reduced-density amorphous InGaZnO4 (ρ = 5.24 g cm⁻³), In atom (bonded to 5 O; 2.82 Å from the defect) at interstitial H (charge -1; as H on metal; nearest metals Zn at 1.8 Å, In at 1.9 Å, Zn at 2.7 Å, Ga at 2.7 Å and In at 2.8 Å)
functional: r²SCAN
remark: not checked against measurements; a learned potential made the glass; usually not the lowest form at this charge; includes a lasting rearrangement of the glass; without the cell's charged background, about 0.2 eV higher per unit of positive charge; with the core hole its sign may differ
initial-state In 1s binding-energy shift (relative to its element's mean in the defect-free film): 0.37 eV
initial-state In 1s binding-energy shift (relative to the same atom without the defect): -0.15 eV